## rhombohedral Al1 O4 Sc1 Zn1 [No. 160]
MACE-MPA-0 (machine-learned potential) results
remark: without LO-TO splitting
top zone-centre optical mode: 726 cm-1

## monoclinic Ag3 Zn1 [No. 12]
PET-OMat-S (machine-learned potential) results
remark: without LO-TO splitting
top zone-centre optical mode: 167 cm-1

## trigonal Al2 As2 Ga1 Sb1 [No. 156]
PBEsol results
remark: without LO-TO splitting
top zone-centre optical mode: 366 cm-1

## monoclinic ordered W₀.₂₅Mo₀.₇₅ [No. 12]
MACE-MPA-0 (machine-learned potential) results
remark: without LO-TO splitting
top zone-centre optical mode: 244 cm-1

## orthorhombic Al3 Cu2 Ir1 [No. 65]
PBEsol results
remark: without LO-TO splitting
top zone-centre optical mode: 352 cm-1

## tetragonal C1 Hf5 N4 [No. 87]
MACE-MPA-0 (machine-learned potential) results
remark: without LO-TO splitting
top zone-centre optical mode: 545 cm-1

## orthorhombic C1 N4 Ti5 [No. 71]
PET-OMat-S (machine-learned potential) results
remark: without LO-TO splitting
top zone-centre optical mode: 636 cm-1

## tetragonal ordered Ba₀.₈Sr₀.₂ [No. 87]
PET-MAD-S 1.6 (machine-learned potential) results
remark: without LO-TO splitting
top zone-centre optical mode: 79 cm-1

## monoclinic Ge1 Sb4 Se8 Sn1 [No. 8]
PET-OMAD-S+D3(BJ) (machine-learned potential) results
remark: without LO-TO splitting
top zone-centre optical mode: 212 cm-1

## trigonal C1 W1 Zr1 [No. 156]
PBE results
remark: without LO-TO splitting
top zone-centre optical mode: 608 cm-1

## trigonal C1 Nb1 Ta1 [No. 156]
PBEsol results
remark: without LO-TO splitting
top zone-centre optical mode: 653 cm-1

## monoclinic O3 Si1 Zn1 [No. 12]
MACE-MPA-0 (machine-learned potential) results
remark: without LO-TO splitting
top zone-centre optical mode: 868 cm-1

## orthorhombic Al2 As5 Ga2 In1 [No. 44]
LDA results
remark: without LO-TO splitting
top zone-centre optical mode: 380 cm-1

## monoclinic ordered Sc₀.₅In₀.₅N [No. 12]
PET-MAD-S 1.6 (machine-learned potential) results
remark: without LO-TO splitting
top zone-centre optical mode: 611 cm-1

## rhombohedral Bi2 Sr1 Zr1 [No. 166]
PET-OMat-S (machine-learned potential) results
remark: without LO-TO splitting
top zone-centre optical mode: 147 cm-1

## tetragonal Al1 Co1 Ni1 Ti1 [No. 99]
PBEsol results
remark: without LO-TO splitting
top zone-centre optical mode: 368 cm-1

## Pd2GeSi [Pmn21]
PET-OMat-S (machine-learned potential) results
remark: without LO-TO splitting
top zone-centre optical mode: 348 cm-1

## orthorhombic Mo1 Si2 Ti1 [No. 31]
PET-MAD-S 1.6 (machine-learned potential) results
remark: doubtful: it relaxed to a cell whose proportions differ from the given one's by over 8%; without LO-TO splitting
top zone-centre optical mode: 464 cm-1

## rhombohedral Pb1 S1 Sn1 Te1 [No. 160]
PET-MAD-S 1.6 (machine-learned potential) results
remark: without LO-TO splitting
top zone-centre optical mode: 162 cm-1

## monoclinic Al3 Zn2 [No. 12]
SevenNet-0 (machine-learned potential) results
remark: without LO-TO splitting
top zone-centre optical mode: 223 cm-1

## Cr3MnGaAl [P4mm]
PET-OMat-S (machine-learned potential) results
remark: without LO-TO splitting
top zone-centre optical mode: 367 cm-1

## rhombohedral ordered Cd₀.₈Hg₀.₂Te [No. 160]
MACE-MPA-0 (machine-learned potential) results
remark: without LO-TO splitting
top zone-centre optical mode: 150 cm-1

## rhombohedral C2 Nb1 Sc1 [No. 166]
PET-OMat-S (machine-learned potential) results
remark: without LO-TO splitting
top zone-centre optical mode: 673 cm-1

## orthorhombic Cu1 Mn2 Sn1 [No. 40]
PET-OMat-S (machine-learned potential) results
remark: without LO-TO splitting
top zone-centre optical mode: 242 cm-1

## tetragonal O1 S1 Zn2 [No. 123]
revPBE results
remark: without LO-TO splitting
top zone-centre optical mode: 365 cm-1

## MgCdZn2S4 [P3m1]
PBEsol results
remark: without LO-TO splitting
top zone-centre optical mode: 379 cm-1

## trigonal Ge1 Si3 Sn2 [No. 156]
PET-OMAD-S (machine-learned potential) results
remark: without LO-TO splitting
top zone-centre optical mode: 436 cm-1

## orthorhombic Al3 Nb1 Pt2 [No. 26]
PBE results
remark: without LO-TO splitting
top zone-centre optical mode: 381 cm-1

## TiTaSi2 [P-6m2]
PET-OMAD-S (machine-learned potential) results
remark: without LO-TO splitting
top zone-centre optical mode: 431 cm-1